Relaxed structures from a DFT study of the etch step (*O)3Si(NH2) + HF(g) + HF(g) → (*O)2SiF(NH2) + *OH + HF(g) (HF breaking the Si-O back bond, with a second HF as the proton's relay) on α-cristobalite SiO2(101) with 4.9 NH2 per nm²

They can include metastable forms, forms that only their symmetry keeps from distorting, and reference structures, such as a clean host or a free molecule. Many lattices were held, and may come from another functional. Learned potentials proposed many of the starting structures, and made any amorphous part.

A slab (2 F, 26 H, 8 N, 56 O and 32 Si atoms), relaxed in r2SCAN+rVV10 with the first 40 atoms held:
124
Lattice="12.8567 0 0 -2.0524 12.6918 0 0 0 25" pbc="T T F"
H 7.08 2.814 6
H 3.353 5.987 6
H -0.375 9.16 6
H 8.755 12.333 6
H 1.73 0.184 6.474
H 10.859 3.357 6.474
H 7.132 6.53 6.474
H 3.405 9.703 6.474
O 5.86 1.102 7.332
O 2.133 4.275 7.332
O 11.262 7.448 7.332
O 7.535 10.621 7.332
Si 6.589 2.542 7.355
Si 2.862 5.715 7.355
Si -0.866 8.888 7.355
Si 8.264 12.061 7.355
Si 2.254 0.295 7.843
O 9.267 0.518 7.774
Si 11.383 3.467 7.843
O 5.539 3.691 7.774
Si 7.656 6.64 7.843
O 1.812 6.864 7.774
Si 3.929 9.813 7.843
O 10.941 10.037 7.774
O 0 2.816 7.898
O 9.129 5.989 7.898
O 5.402 9.162 7.898
O 1.675 12.335 7.898
Si 5.232 0.017 8.345
O 2.383 1.84 8.29
Si 1.505 3.19 8.345
O 11.512 5.013 8.29
Si 10.634 6.363 8.345
O 7.785 8.186 8.29
Si 6.907 9.536 8.345
O 4.058 11.358 8.29
O 7.806 2.577 8.414
O 4.078 5.75 8.414
O 0.351 8.923 8.414
O 9.481 12.096 8.414
Si 9.103 1.721 8.845
O 10.409 2.671 8.87
Si 5.377 4.893 8.852
O 6.681 5.847 8.866
Si 1.648 8.066 8.852
O 2.955 9.019 8.866
Si 10.778 11.238 8.853
O -0.773 12.191 8.867
O 5.28 0.651 9.826
O 1.535 3.813 9.831
O 10.669 7.004 9.822
O 6.958 10.166 9.827
O 8.886 1.153 10.348
O 5.176 4.326 10.349
O 1.438 7.506 10.353
O 10.565 10.677 10.354
Si 4.643 0.44 11.288
O 0.11 2.196 11.338
Si 0.921 3.599 11.305
O 9.264 5.376 11.323
Si 10.061 6.784 11.296
Si 6.358 9.957 11.302
O 1.809 11.716 11.315
O 5.535 8.568 11.353
O 3.652 1.665 11.611
O -0.084 4.821 11.628
O 9.046 7.995 11.633
O 5.386 11.213 11.613
Si 9.469 1.368 11.834
Si 5.729 4.509 11.861
Si 2.001 7.688 11.86
Si -1.723 10.855 11.86
O 10.909 0.676 11.995
O 7.204 3.862 11.995
O 3.475 7.043 11.976
O -0.25 10.211 11.975
O 9.578 2.911 12.281
O 5.846 6.071 12.277
O 2.117 9.245 12.292
O -1.625 12.411 12.293
O 5.832 0.441 12.392
Si 12.437 1.095 12.401
O 2.105 3.605 12.404
Si 8.72 4.292 12.396
O 11.254 6.8 12.384
Si 4.993 7.444 12.391
O 7.541 9.978 12.399
Si 1.268 10.624 12.386
Si 3.428 2.756 12.806
Si -0.292 5.936 12.796
Si 8.849 9.104 12.805
Si 5.091 12.281 12.784
O 8.419 0.646 12.892
O 4.727 3.732 12.864
O 1.008 6.905 12.873
O 10.149 10.069 12.881
N 1.483 11.295 13.936
N -0.227 1.744 13.961
N 8.948 4.934 13.955
N 5.204 8.082 13.961
H 8.141 1.551 14.092
H -0.414 2.735 14.102
H 8.772 5.927 14.092
H 4.95 9.058 14.096
H 1.267 12.283 14.061
N 3.184 2.001 14.297
N -0.546 5.186 14.303
N 8.592 8.356 14.312
N 4.869 11.563 14.302
H 11.338 5.092 14.58
H 7.619 8.249 14.583
H 2.24 1.953 14.655
H 8.587 4.395 14.731
H 4.873 7.531 14.742
H 1.181 10.767 14.742
H 3.933 11.611 14.687
H 12.324 1.206 14.759
F 7.913 2.111 14.861
H 3.904 1.966 15.006
H 5.579 11.613 15.015
H 0.048 5.421 15.082
H 9.177 8.602 15.096
H 6.481 1.743 15.521
F 5.672 1.519 15.956

A slab (2 F, 26 H, 8 N, 56 O and 32 Si atoms), relaxed in r2SCAN+rVV10 with the first 40 atoms held:
124
Lattice="12.8567 0 0 -2.0524 12.6918 0 0 0 25" pbc="T T F"
H 7.08 2.814 6
H 3.353 5.987 6
H -0.375 9.16 6
H 8.755 12.333 6
H 1.73 0.184 6.474
H 10.859 3.357 6.474
H 7.132 6.53 6.474
H 3.405 9.703 6.474
O 5.86 1.102 7.332
O 2.133 4.275 7.332
O 11.262 7.448 7.332
O 7.535 10.621 7.332
Si 6.589 2.542 7.355
Si 2.862 5.715 7.355
Si -0.866 8.888 7.355
Si 8.264 12.061 7.355
Si 2.254 0.295 7.843
O 9.267 0.518 7.774
Si 11.383 3.467 7.843
O 5.539 3.691 7.774
Si 7.656 6.64 7.843
O 1.812 6.864 7.774
Si 3.929 9.813 7.843
O 10.941 10.037 7.774
O 0 2.816 7.898
O 9.129 5.989 7.898
O 5.402 9.162 7.898
O 1.675 12.335 7.898
Si 5.232 0.017 8.345
O 2.383 1.84 8.29
Si 1.505 3.19 8.345
O 11.512 5.013 8.29
Si 10.634 6.363 8.345
O 7.785 8.186 8.29
Si 6.907 9.536 8.345
O 4.058 11.358 8.29
O 7.806 2.577 8.414
O 4.078 5.75 8.414
O 0.351 8.923 8.414
O 9.481 12.096 8.414
Si 9.101 1.721 8.839
Si 5.377 4.891 8.846
Si 10.775 11.237 8.849
O 10.41 2.669 8.872
O 6.681 5.847 8.866
Si 1.651 8.066 8.856
O 2.954 9.022 8.866
O -0.773 12.188 8.87
O 5.274 0.653 9.823
O 1.553 3.833 9.821
O 10.692 7.01 9.817
O 6.934 10.164 9.831
O 8.883 1.147 10.343
O 5.19 4.286 10.33
O 10.522 10.675 10.342
O 1.478 7.506 10.364
Si 4.725 0.471 11.326
O 0.218 2.164 11.328
Si 0.971 3.598 11.303
O 9.338 5.339 11.303
Si 10.104 6.765 11.293
Si 6.412 10.076 11.357
O 1.92 11.732 11.425
O 5.513 8.727 11.508
O 3.703 1.683 11.639
O -0.073 4.78 11.648
O 9.066 7.947 11.644
O 5.602 11.426 11.693
Si 9.546 1.356 11.78
Si 5.781 4.528 11.816
O -0.211 10.192 11.8
Si -1.695 10.818 11.819
O 10.989 0.676 11.897
Si 2.04 7.687 11.874
O 7.249 3.867 11.968
O 3.532 7.092 12.017
O 5.919 6.11 12.121
O 9.617 2.884 12.276
O 2.107 9.244 12.328
O -1.584 12.365 12.289
O 5.939 0.555 12.381
Si 12.508 1.065 12.368
O 2.168 3.646 12.386
Si 8.766 4.276 12.38
O 11.305 6.794 12.371
Si 5.068 7.46 12.416
O 7.665 10.008 12.377
Si 1.241 10.623 12.386
Si 3.495 2.806 12.797
Si -0.255 5.916 12.799
Si 8.914 9.076 12.804
O 4.781 3.8 12.865
O 1.057 6.867 12.87
O 10.252 9.996 12.879
O 8.567 0.622 12.958
Si 4.962 12.201 13.031
H 3.96 10.108 13.121
H 8.596 1.21 13.745
N 4.368 10.766 13.773
N -0.194 1.71 13.934
N 8.995 4.922 13.935
N 5.371 7.87 14.042
N 1.194 11.244 13.967
H -0.384 2.699 14.08
H 8.85 5.921 14.07
H 1.182 12.253 14.085
N 3.256 2.075 14.315
N -0.516 5.178 14.313
N 8.656 8.321 14.31
H 5.143 8.823 14.322
H 7.674 8.162 14.53
H 3.713 10.905 14.532
F 6.977 0.226 14.616
H 2.294 1.999 14.625
H 11.361 5.065 14.561
H 12.361 1.166 14.729
H 8.635 4.395 14.719
H 0.61 10.799 14.659
H 5.122 7.203 14.76
H 7.541 1.5 15.097
F 8.187 2.22 15.125
H 3.885 2.271 15.077
H 0.029 5.487 15.103
H 9.155 8.668 15.115

A slab (2 F, 26 H, 8 N, 56 O and 32 Si atoms), relaxed in r2SCAN+rVV10 with the first 40 atoms held:
124
Lattice="12.8567 0 0 -2.0524 12.6918 0 0 0 25" pbc="T T F"
H 7.08 2.814 6
H 3.353 5.987 6
H -0.375 9.16 6
H 8.755 12.333 6
H 1.73 0.184 6.474
H 10.859 3.357 6.474
H 7.132 6.53 6.474
H 3.405 9.703 6.474
O 5.86 1.102 7.332
O 2.133 4.275 7.332
O 11.262 7.448 7.332
O 7.535 10.621 7.332
Si 6.589 2.542 7.355
Si 2.862 5.715 7.355
Si -0.866 8.888 7.355
Si 8.264 12.061 7.355
Si 2.254 0.295 7.843
O 9.267 0.518 7.774
Si 11.383 3.467 7.843
O 5.539 3.691 7.774
Si 7.656 6.64 7.843
O 1.812 6.864 7.774
Si 3.929 9.813 7.843
O 10.941 10.037 7.774
O 0 2.816 7.898
O 9.129 5.989 7.898
O 5.402 9.162 7.898
O 1.675 12.335 7.898
Si 5.232 0.017 8.345
O 2.383 1.84 8.29
Si 1.505 3.19 8.345
O 11.512 5.013 8.29
Si 10.634 6.363 8.345
O 7.785 8.186 8.29
Si 6.907 9.536 8.345
O 4.058 11.358 8.29
O 7.806 2.577 8.414
O 4.078 5.75 8.414
O 0.351 8.923 8.414
O 9.481 12.096 8.414
Si 9.101 1.718 8.84
Si 10.768 11.236 8.846
O 10.4 2.681 8.863
Si 5.375 4.888 8.853
O 6.677 5.85 8.866
Si 1.652 8.062 8.851
O 2.952 9.025 8.87
O -0.774 12.181 8.872
O 1.61 3.928 9.773
O 10.698 7.028 9.81
O 6.894 10.169 9.842
O 5.283 0.597 9.857
O 8.934 1.114 10.335
O 5.205 4.269 10.338
O 1.498 7.456 10.345
O 10.467 10.654 10.326
Si 4.661 0.366 11.328
O 11.387 0.895 11.275
Si 1.208 3.647 11.3
O 9.371 5.344 11.286
Si 10.155 6.75 11.299
O 1.787 11.659 11.324
O 0.775 2.1 11.353
Si 6.441 9.955 11.373
O 5.671 8.546 11.496
Si 9.883 1.351 11.621
O 3.717 1.624 11.673
O 0.024 4.661 11.722
O 9.131 7.934 11.698
O -0.268 10.025 11.689
O 7.371 3.788 11.828
Si 5.889 4.417 11.8
Si 2.074 7.626 11.848
Si -1.699 10.761 11.779
O 5.515 11.185 11.877
O 3.584 7.078 11.99
O 9.8 2.87 12.131
Si -0.124 1.061 12.181
O 5.968 5.984 12.197
O -1.483 12.293 12.242
O 2.463 3.843 12.297
Si 8.875 4.187 12.302
O 11.389 6.731 12.337
O 2.079 9.195 12.275
Si 1.144 10.534 12.293
Si 5.127 7.342 12.437
O 7.729 10.032 12.355
O 5.794 0.258 12.482
Si 3.603 2.795 12.801
Si -0.193 5.851 12.819
Si 8.953 9.069 12.842
O 9.441 0.454 12.912
O 5.001 3.611 12.891
O 1.128 6.796 12.864
O 10.271 10.011 12.91
H 7.537 12.191 12.874
Si 4.663 11.779 13.123
H 3.401 9.841 13.421
N 12.568 1.66 13.763
H 12.365 2.65 13.879
N 9.078 4.715 13.903
N 1.007 11.162 13.867
N 3.986 10.47 13.96
H 1.006 12.171 13.977
N 5.399 7.776 14.062
H 8.726 5.622 14.184
H 9.364 1.262 14.348
N 3.212 2.112 14.306
N -0.474 5.179 14.35
F 5.439 12.5 14.302
N 8.648 8.373 14.354
H 5.033 8.681 14.358
H 12.043 1.136 14.451
H 2.228 2.029 14.538
H 0.329 10.749 14.492
H 8.982 4.018 14.633
H 11.409 5.041 14.603
H 7.674 8.163 14.558
H 5.229 7.067 14.763
H 3.452 10.736 14.779
F 9.482 1.846 15.092
H 3.77 2.327 15.117
H 0.091 5.445 15.139
H 9.146 8.692 15.17

A slab (2 F, 26 H, 8 N, 56 O and 32 Si atoms), relaxed in r2SCAN+rVV10 with the first 40 atoms held:
124
Lattice="12.8567 0 0 -2.0524 12.6918 0 0 0 25" pbc="T T F"
H 7.08 2.814 6
H 3.353 5.987 6
H -0.375 9.16 6
H 8.755 12.333 6
H 1.73 0.184 6.474
H 10.859 3.357 6.474
H 7.132 6.53 6.474
H 3.405 9.703 6.474
O 5.86 1.102 7.332
O 2.133 4.275 7.332
O 11.262 7.448 7.332
O 7.535 10.621 7.332
Si 6.589 2.542 7.355
Si 2.862 5.715 7.355
Si -0.866 8.888 7.355
Si 8.264 12.061 7.355
Si 2.254 0.295 7.843
O 9.267 0.518 7.774
Si 11.383 3.467 7.843
O 5.539 3.691 7.774
Si 7.656 6.64 7.843
O 1.812 6.864 7.774
Si 3.929 9.813 7.843
O 10.941 10.037 7.774
O 0 2.816 7.898
O 9.129 5.989 7.898
O 5.402 9.162 7.898
O 1.675 12.335 7.898
Si 5.232 0.017 8.345
O 2.383 1.84 8.29
Si 1.505 3.19 8.345
O 11.512 5.013 8.29
Si 10.634 6.363 8.345
O 7.785 8.186 8.29
Si 6.907 9.536 8.345
O 4.058 11.358 8.29
O 7.806 2.577 8.414
O 4.078 5.75 8.414
O 0.351 8.923 8.414
O 9.481 12.096 8.414
Si 5.375 4.889 8.85
Si 1.648 8.064 8.849
Si 10.784 11.242 8.839
Si 9.105 1.72 8.852
O 10.408 2.675 8.867
O 6.678 5.848 8.868
O 2.955 9.018 8.869
O -0.772 12.198 8.867
O 5.291 0.696 9.803
O 1.554 3.819 9.825
O 10.627 7.017 9.831
O 6.902 10.133 9.85
O 5.172 4.276 10.331
O 1.435 7.473 10.336
O 10.611 10.64 10.321
O 8.928 1.141 10.354
Si 4.747 0.414 11.286
Si 1.006 3.568 11.318
O 9.365 5.305 11.333
Si 10.121 6.735 11.339
O 2.039 11.633 11.298
O 0.245 2.146 11.37
Si 6.435 9.897 11.376
O 5.737 8.459 11.54
O 3.655 1.529 11.686
O -0.024 4.751 11.685
Si 9.567 1.299 11.835
Si 5.801 4.415 11.815
O 3.564 6.927 11.801
Si 2.098 7.603 11.807
O -0.079 10.191 11.824
Si -1.566 10.809 11.779
O 5.376 11.053 11.795
O 11.031 0.635 11.909
O 7.284 3.771 11.86
O 9.078 7.857 11.868
O 2.25 9.152 12.248
O -1.481 12.356 12.224
O 5.992 0.51 12.316
O 9.681 2.847 12.293
Si 8.778 4.191 12.346
O 5.927 5.958 12.262
Si 1.426 10.539 12.321
Si 12.546 1.011 12.382
O 2.239 3.61 12.362
O 11.371 6.773 12.359
Si 5.021 7.304 12.424
O 7.716 10.037 12.355
Si 3.505 2.699 12.808
Si -0.194 5.905 12.813
Si 8.982 9.156 12.842
O 10.372 9.967 12.794
Si 5.202 12.312 12.786
O 8.58 0.528 12.873
O 4.848 3.608 12.852
O 1.137 6.832 12.863
N 8.883 4.821 13.936
N 1.617 11.175 13.897
N -0.128 1.56 13.984
N 4.858 7.792 14.023
H 1.353 12.147 14.048
H 8.369 5.681 14.094
H -0.392 2.517 14.193
N 3.251 1.988 14.336
N -0.464 5.229 14.35
H 3.897 11.379 14.427
N 4.865 11.725 14.397
H 2.273 1.799 14.549
H 5.385 8.526 14.483
N 8.743 8.882 14.517
H 11.426 5.124 14.633
H 12.404 0.928 14.709
H 8.679 4.178 14.691
H 4.333 7.236 14.68
H 1.282 10.614 14.67
H 7.793 8.892 14.879
H 5.681 10.673 14.933
H 9.33 8.216 15.002
H 3.714 2.395 15.135
H 0.128 5.487 15.125
H 9.231 10.454 15.092
H 4.928 12.468 15.088
F 6.209 9.89 15.369
F 9.494 11.341 15.365

A slab (2 F, 26 H, 8 N, 56 O and 32 Si atoms), relaxed in r2SCAN+rVV10 with the first 40 atoms held:
124
Lattice="12.8567 0 0 -2.0524 12.6918 0 0 0 25" pbc="T T F"
H 7.08 2.814 6
H 3.353 5.987 6
H -0.375 9.16 6
H 8.755 12.333 6
H 1.73 0.184 6.474
H 10.859 3.357 6.474
H 7.132 6.53 6.474
H 3.405 9.703 6.474
O 5.86 1.102 7.332
O 2.133 4.275 7.332
O 11.262 7.448 7.332
O 7.535 10.621 7.332
Si 6.589 2.542 7.355
Si 2.862 5.715 7.355
Si -0.866 8.888 7.355
Si 8.264 12.061 7.355
Si 2.254 0.295 7.843
O 9.267 0.518 7.774
Si 11.383 3.467 7.843
O 5.539 3.691 7.774
Si 7.656 6.64 7.843
O 1.812 6.864 7.774
Si 3.929 9.813 7.843
O 10.941 10.037 7.774
O 0 2.816 7.898
O 9.129 5.989 7.898
O 5.402 9.162 7.898
O 1.675 12.335 7.898
Si 5.232 0.017 8.345
O 2.383 1.84 8.29
Si 1.505 3.19 8.345
O 11.512 5.013 8.29
Si 10.634 6.363 8.345
O 7.785 8.186 8.29
Si 6.907 9.536 8.345
O 4.058 11.358 8.29
O 7.806 2.577 8.414
O 4.078 5.75 8.414
O 0.351 8.923 8.414
O 9.481 12.096 8.414
Si 9.102 1.721 8.845
O 10.41 2.669 8.871
Si 5.376 4.893 8.853
O 6.68 5.847 8.866
Si 1.649 8.066 8.852
O 2.955 9.02 8.867
Si 10.779 11.238 8.853
O -0.772 12.192 8.867
O 5.269 0.661 9.822
O 1.542 3.826 9.823
O 10.67 7.004 9.823
O 6.951 10.17 9.825
O 8.885 1.151 10.351
O 5.174 4.324 10.352
O 1.445 7.503 10.352
O 10.577 10.674 10.354
Si 4.672 0.436 11.297
O 0.167 2.182 11.341
Si 0.941 3.605 11.299
O 9.265 5.357 11.299
Si 10.063 6.767 11.296
O 5.552 8.545 11.344
Si 6.357 9.945 11.301
O 1.86 11.701 11.339
O 3.649 1.63 11.648
O -0.083 4.806 11.626
O 9.046 7.974 11.643
O 5.356 11.176 11.624
Si 9.493 1.354 11.827
Si 5.746 4.502 11.858
Si 2.011 7.672 11.86
Si -1.708 10.844 11.86
O 10.947 0.687 11.971
O 7.22 3.858 11.977
O 3.486 7.029 11.974
O -0.228 10.212 11.974
O 9.58 2.888 12.3
O 5.856 6.059 12.286
O 2.13 9.226 12.301
O -1.604 12.398 12.301
O 5.891 0.473 12.366
Si 12.471 1.091 12.401
O 2.145 3.635 12.376
Si 8.736 4.281 12.392
O 11.261 6.783 12.38
Si 5.004 7.433 12.39
O 7.552 9.977 12.386
Si 1.29 10.609 12.393
Si 3.445 2.763 12.801
Si -0.287 5.92 12.797
Si 8.854 9.096 12.804
Si 5.113 12.27 12.789
O 8.509 0.545 12.89
O 4.753 3.719 12.872
O 1.015 6.889 12.868
O 10.164 10.051 12.873
N 8.977 4.93 13.93
N -0.195 1.736 13.963
N 5.218 8.076 13.956
N 1.509 11.269 13.953
H -0.393 2.726 14.103
H 8.763 5.9 14.133
H 4.99 9.058 14.097
H 1.303 12.258 14.081
H 9.104 0.593 14.254
N 3.186 2.021 14.313
N -0.506 5.162 14.301
N 8.592 8.364 14.317
N 4.868 11.558 14.307
H 2.208 1.916 14.568
H 11.395 4.984 14.591
H 7.617 8.257 14.582
H 3.9 11.484 14.604
H 12.3 1.207 14.746
H 4.901 7.53 14.745
H 1.162 10.743 14.744
H 9.015 4.348 14.756
H 3.739 2.322 15.102
H 0.081 5.409 15.082
H 9.165 8.627 15.104
H 5.501 11.707 15.077
F 9.492 0.616 15.159
H 9.9 2.08 15.614
F 10.146 2.956 15.876

A slab (2 F, 26 H, 8 N, 56 O and 32 Si atoms), relaxed in r2SCAN+rVV10 with the first 40 atoms held:
124
Lattice="12.8567 0 0 -2.0524 12.6918 0 0 0 25" pbc="T T F"
H 7.08 2.814 6
H 3.353 5.987 6
H -0.375 9.16 6
H 8.755 12.333 6
H 1.73 0.184 6.474
H 10.859 3.357 6.474
H 7.132 6.53 6.474
H 3.405 9.703 6.474
O 5.86 1.102 7.332
O 2.133 4.275 7.332
O 11.262 7.448 7.332
O 7.535 10.621 7.332
Si 6.589 2.542 7.355
Si 2.862 5.715 7.355
Si -0.866 8.888 7.355
Si 8.264 12.061 7.355
Si 2.254 0.295 7.843
O 9.267 0.518 7.774
Si 11.383 3.467 7.843
O 5.539 3.691 7.774
Si 7.656 6.64 7.843
O 1.812 6.864 7.774
Si 3.929 9.813 7.843
O 10.941 10.037 7.774
O 0 2.816 7.898
O 9.129 5.989 7.898
O 5.402 9.162 7.898
O 1.675 12.335 7.898
Si 5.232 0.017 8.345
O 2.383 1.84 8.29
Si 1.505 3.19 8.345
O 11.512 5.013 8.29
Si 10.634 6.363 8.345
O 7.785 8.186 8.29
Si 6.907 9.536 8.345
O 4.058 11.358 8.29
O 7.806 2.577 8.414
O 4.078 5.75 8.414
O 0.351 8.923 8.414
O 9.481 12.096 8.414
Si 9.102 1.721 8.845
O 10.41 2.669 8.871
Si 5.376 4.892 8.853
O 6.681 5.847 8.866
Si 1.65 8.066 8.853
O 2.955 9.02 8.867
Si 10.779 11.238 8.853
O -0.772 12.192 8.867
O 5.271 0.662 9.82
O 1.543 3.827 9.824
O 10.668 7.004 9.821
O 6.949 10.171 9.825
O 8.881 1.148 10.349
O 5.176 4.321 10.351
O 1.446 7.504 10.354
O 10.577 10.678 10.356
Si 4.672 0.437 11.296
O 0.165 2.18 11.332
Si 0.941 3.602 11.299
O 9.286 5.355 11.323
Si 10.067 6.773 11.297
O 5.552 8.545 11.344
Si 6.356 9.946 11.302
O 1.86 11.703 11.338
O 3.65 1.633 11.643
O -0.082 4.804 11.632
O 9.044 7.976 11.64
O 5.352 11.173 11.628
Si 9.49 1.35 11.826
Si 5.745 4.5 11.858
Si 2.013 7.674 11.862
Si -1.709 10.851 11.862
O 10.943 0.683 11.964
O 7.219 3.856 11.982
O 3.488 7.031 11.978
O -0.23 10.219 11.977
O 9.576 2.885 12.297
O 5.857 6.058 12.282
O 2.127 9.228 12.303
O -1.607 12.404 12.305
O 5.891 0.475 12.365
Si 12.464 1.096 12.396
O 2.138 3.624 12.384
Si 8.734 4.278 12.402
O 11.27 6.8 12.373
Si 5.007 7.432 12.391
O 7.552 9.977 12.385
Si 1.29 10.613 12.394
Si 3.445 2.76 12.802
Si -0.287 5.926 12.795
Si 8.855 9.098 12.802
Si 5.111 12.27 12.791
O 8.508 0.541 12.89
O 4.75 3.72 12.871
O 1.02 6.886 12.872
O 10.162 10.056 12.873
N -0.22 1.759 13.954
N 8.97 4.92 13.952
N 5.229 8.071 13.958
N 1.513 11.274 13.952
H -0.371 2.761 14.062
H 8.79 5.911 14.099
H 5.006 9.052 14.106
H 1.306 12.264 14.08
H 9.084 0.638 14.264
N 3.195 2.015 14.313
N -0.544 5.172 14.3
N 8.602 8.359 14.314
N 4.865 11.56 14.31
H 2.224 1.921 14.595
H 11.334 5.055 14.551
H 7.628 8.232 14.572
H 3.893 11.478 14.595
H 12.21 1.267 14.728
H 4.92 7.521 14.748
H 1.169 10.749 14.745
H 8.692 4.373 14.76
H 3.783 2.278 15.09
H 0.007 5.459 15.094
H 9.16 8.646 15.104
H 5.477 11.749 15.09
F 9.437 0.72 15.178
H 8.822 2.058 15.795
F 8.417 2.857 16.098

A slab (2 F, 26 H, 8 N, 56 O and 32 Si atoms), relaxed in r2SCAN+rVV10 with the first 40 atoms held:
124
Lattice="12.8567 0 0 -2.0524 12.6918 0 0 0 25" pbc="T T F"
H 7.08 2.814 6
H 3.353 5.987 6
H -0.375 9.16 6
H 8.755 12.333 6
H 1.73 0.184 6.474
H 10.859 3.357 6.474
H 7.132 6.53 6.474
H 3.405 9.703 6.474
O 5.86 1.102 7.332
O 2.133 4.275 7.332
O 11.262 7.448 7.332
O 7.535 10.621 7.332
Si 6.589 2.542 7.355
Si 2.862 5.715 7.355
Si -0.866 8.888 7.355
Si 8.264 12.061 7.355
Si 2.254 0.295 7.843
O 9.267 0.518 7.774
Si 11.383 3.467 7.843
O 5.539 3.691 7.774
Si 7.656 6.64 7.843
O 1.812 6.864 7.774
Si 3.929 9.813 7.843
O 10.941 10.037 7.774
O 0 2.816 7.898
O 9.129 5.989 7.898
O 5.402 9.162 7.898
O 1.675 12.335 7.898
Si 5.232 0.017 8.345
O 2.383 1.84 8.29
Si 1.505 3.19 8.345
O 11.512 5.013 8.29
Si 10.634 6.363 8.345
O 7.785 8.186 8.29
Si 6.907 9.536 8.345
O 4.058 11.358 8.29
O 7.806 2.577 8.414
O 4.078 5.75 8.414
O 0.351 8.923 8.414
O 9.481 12.096 8.414
Si 9.104 1.721 8.85
Si 1.647 8.065 8.849
O 10.41 2.672 8.867
Si 5.377 4.892 8.851
O 6.679 5.85 8.867
O 2.955 9.018 8.869
Si 10.781 11.238 8.852
O -0.771 12.193 8.867
O 5.268 0.659 9.82
O 1.551 3.821 9.828
O 10.672 7.006 9.821
O 6.916 10.16 9.839
O 8.905 1.145 10.348
O 5.176 4.311 10.343
O 1.418 7.502 10.346
O 10.595 10.667 10.353
Si 4.65 0.432 11.284
O 0.166 2.168 11.32
Si 0.946 3.586 11.303
O 9.299 5.343 11.315
Si 10.073 6.761 11.296
Si 6.339 9.907 11.32
O 1.871 11.678 11.329
O 5.545 8.5 11.351
O 3.613 1.611 11.625
O -0.077 4.79 11.637
O 9.053 7.965 11.645
O 5.309 11.098 11.719
Si 9.495 1.338 11.845
Si 5.761 4.459 11.847
Si 2.004 7.644 11.844
O 7.236 3.823 11.943
O 3.476 6.987 11.914
Si -1.697 10.842 11.86
O 10.954 0.667 11.971
O -0.219 10.203 12.001
O 9.609 2.885 12.278
O 5.873 6.02 12.28
O 2.146 9.196 12.301
O -1.588 12.394 12.3
O 5.866 0.492 12.355
Si 12.473 1.082 12.389
O 2.132 3.601 12.403
Si 8.742 4.256 12.387
O 11.273 6.787 12.377
Si 4.988 7.365 12.365
O 7.537 9.939 12.403
Si 1.31 10.586 12.387
Si 5.118 12.328 12.749
Si 3.444 2.733 12.801
O 4.755 3.681 12.843
Si -0.287 5.907 12.8
Si 8.861 9.087 12.805
O 8.49 0.546 12.852
O 1.024 6.866 12.872
O 10.163 10.051 12.864
N -0.177 1.742 13.945
N 8.933 4.909 13.944
N 1.582 11.238 13.949
H 8.772 5.908 14.049
N 5.124 7.955 13.972
H -0.375 2.732 14.072
H 1.387 12.232 14.077
H 4.48 8.7 14.212
N 3.239 1.972 14.307
N -0.557 5.167 14.306
N 8.619 8.373 14.327
H 3.803 11.343 14.365
N 4.745 11.757 14.362
H 2.286 1.896 14.644
H 11.324 5.051 14.57
H 12.339 1.217 14.739
H 8.454 4.402 14.684
H 5.066 7.24 14.689
H 7.666 8.286 14.654
H 1.212 10.725 14.739
H 5.41 11.091 14.745
H 3.898 2.161 15.049
H 0.025 5.395 15.097
H 9.271 8.525 15.08
H 6.66 0.114 15.258
F 6.975 3.209 15.347
H 6.815 2.29 15.587
F 6.492 0.89 15.972
